Simulation summary

crystal, space group, case, functional, remark, result
"Si(110), with one H on each top Si atom", -, "etch step (*Si)(*SiH)2SiH + F2(g) → (*Si)(*SiH)SiHF + *SiHF (F2 breaking the Si-Si chain bond), 1.25 nm² cell", r2SCAN+rVV10, "this method missed its lab check on barriers; a lower path may exist; for an etchant aimed at that atom, though a free one may go elsewhere; no saddle was found", reaction barrier relative to the initial structure of the pathway 0.00 eV
the reaction AlH(CH3)2Cl* + RuCl3* → Ru(CH3)Cl3* + AlH(CH3)Cl* on Al/Ru-terminated RuAl(110), -, -, RPBE//rev-vdW-DF2, "only an estimate, as no saddle converged", E_act vs. separately adsorbed reactants 0.47 eV
rutile GeO2, P42/mnm, "Ge-site Y, net spin 2 μB at charge +1 and 1 μB at charge 0", HISS, from an extrapolated curve; such values missed their lab check, Franck–Condon relaxation energy in charge state +1 after a vertical transition from charge state 0 1.46 eV; Huang–Rhys S of the final charge state +1 after a vertical transition at the geometry of charge state 0 36
ZrN, Fm-3m, "La diffusion by exchange with a vacancy, on Zr's site, paired with a vacancy of Zr", r²SCAN, not checked against measurements, "Eb(solute–vacancy), with Eb > 0 for attraction 0.05 eV"
bare rutile SnO2(110), -, "band of the Sn-O stretch of O bonded to Hf and two Sn (mixed with the skeletal bend at Hf bonded to three Cl and three O; skeletal bend at Sn bonded to six O; one mode per cell) at the reacting site after the step HfCl4 → HfCl3* + Cl*, 1.3 nm² cell", r2SCAN+rVV10, "such values missed their lab check in r2SCAN+rVV10; the product may have lower forms; less sure, as it couples to atoms that were held", harmonic vibrational frequency 480 cm-1
pristine Ir(111), -, "band of the C-H stretch of CH2 bonded to C and Ir (the lower in wavenumber of 2 such; one mode per cell) at the reacting site after the step ZnEt* → Zn* + Et* (earlier: ZnEt2 dissociates at its bond to Et), 1.0 nm² cell", GGA-PBEsol, such values missed their lab check in r2SCAN+rVV10; the product may have lower forms, harmonic vibrational frequency 2827 cm-1
additional O atom in a-Ti35Al15N50, -, "in one cell, at the most stable site, with nearby atoms Al 1.76, Ti 1.93, Al 2.00 Å away", r²SCAN, "a most stable site has a host atom moved to another place, and a lower one may have been missed; a learned potential made the glass", "vibration frequency of the softest of the three oxygen modes in a static host 352 cm-1; partial-Hessian vibrational frequency (only the O atom displaced, middle of three modes) 374 cm-1; frequency of the highest of three localized O vibrations with the host held fixed 678 cm-1"
amorphous In-Ga-Zn oxide (In:Ga:Zn = 4:1:1), -, "Ga atom (bonded to 4 O; 3.90 Å from the defect) at an O vacancy (charge +2; the missing O was bonded to 4 In; nearest metals In at 2.0 Å, In at 2.6 Å, In at 2.6 Å, In at 2.7 Å and In at 3.6 Å)", LAK on r2SCAN geometries, such values missed their lab check; a learned potential made the glass; includes a lasting rearrangement of the glass, ⁷¹Ga quadrupole coupling C_Q (eQV_zz/h) 7.4 MHz
amorphous Si3N4 with 4.3 NH2 and 4.3 NH per nm², -, "reaction N-H* + InMe3 → N-InMe2* + CH4 (first ligand exchange), 1.16 nm² cell", r2SCAN+rVV10, not checked against measurements; its edge-sharing tetrahedra may be unusually reactive; one patch of a glass that a learned potential made, overall reaction energy ΔE (isolated reactants → isolated products) -1.52 eV; pre-desorption reaction energy E_rxn (vs. separated reactants) -1.74 eV; volatile by-product desorption energy 0.22 eV
hydroxylated anatase TiO2(001) surface (4.7 terminal OH/nm²), -, "C atom (in C8H20N2Ti; bonded to 3 H and C; one of 4 alike) of the adsorbed product of the step O-H* + O-Ti(NEt2)3* → (O)2Ti(NEt2)2* + HNEt2 (earlier: Ti(NEt2)4 binds at O-H and loses NEt2 as HNEt2), coverage 0.78 per nm²", HSE06 ΔSCF on r2SCAN+rVV10 geometries, not checked against measurements; the real surface's full reconstruction is left out; the product may have lower forms, core-level C 1s binding-energy shift (relative to C bonded to 3 H and C in gaseous Ti(NEt2)4) 0.25 eV
"amorphous multicomponent oxide with In, Ga and Zn cations in a mole ratio of 1:3:6", -, "Ga atom (bonded to 4 O at 1.83 to 1.93 Å), defect-free, quenched sample 7", HSE06 on r2SCAN geometries, such values missed their lab check; a learned potential made the glass, ⁷¹Ga quadrupole coupling C_Q (eQV_zz/h) 17.7 MHz
polar orthorhombic HfO2, Pca21, "complex formed by Hf-site Y and Hf-site Sr, in its lowest form at each charge", r²SCAN, not checked against measurements, "algebraically smallest eigenvalue of Pij, the elastic dipole tensor, in the -1 charge state with EF at the valence-band edge (positive if the crystal expands) 23.5 eV; median eigenvalue of Pij for q = -1 and EF = Ev (positive = lattice expansion) 28.3 eV; elastic dipole tensor, max. principal value (q = -1, EF at VBM, > 0 for expansion) 33.7 eV"
V_O defect in the vicinity of the interface between Al2O3 and the As-terminated (001) surface of GaAs, -, "2.2 Å into the amorphous Al2O3 from interface 1, the upper As-terminated (001) face of GaAs against Al2O3, at a site bonded to 4 Al", TASK, one site in one model; shallow levels aren't counted; a nearby site is lower; a lower state of another sort isn't counted; includes a wider rearrangement of the stack; a lower structure may be missing, "q(EF = E_VBM), GaAs 2 e; most stable defect charge when the Fermi energy is at the bottom of the GaAs conduction band 0.00 e"
As_Ga near the HfO2/GaAs(110) interface, -, "4.9 Å into the GaAs from interface 2, the lower (110) face of GaAs against HfO2, at a site bonded to 4 As", HSE06, one site in one model; this method missed its lab check, "Fermi-contact term A_iso for As-75, atom of highest spin density, q = -1 725.1 MHz"
initially clean Al(100) after adsorption of 18.9 S atoms per nm², -, 1.27 nm² cell, r2SCAN+rVV10, "a rebuilt layer, which a real surface needn't reach", total number of ruptured back bonds in the cell 86
bilayer of GaSe-type Ga2SSe (S-Ga-Ga-Se from the bottom) in AbbA BaaB stacking, -, "sites lettered from the bottom, anions in capitals", rev-vdW-DF2, not checked against measurements; sensitive to the choice of valence shells, vdW gap d_vdW (atomic plane to atomic plane) 3.210 Å